Computed values

Crystal	Space group	Case	Functional	Result
orthorhombic CdBaS2	Pnma	gap: G0W0, wavelength: 589, thickness: 500	r2SCAN+rVV10 with independent particles and G0W0's gap, at long wavelengths	zero-frequency IPA refractive index n(0) 2.29; long-wavelength birefringence in the independent-particle approximation 0.010
tetragonal Ni5LiO5F	P4/mmm	-	r2SCAN+U	net spin moment 0.0 μB per atom
monoclinic CoBa2Si2O7	-	-	r2SCAN+U	maximum local magnetic moment 2.52 μ_B; μ0M 0.00 T; lowest energy among non-FM spin configurations, referenced to FM -3 meV per magnetic atom
rhombohedral Au3MgCa2	R-3m	-	r2SCAN meta-GGA	ΔHf -0.7 eV per atom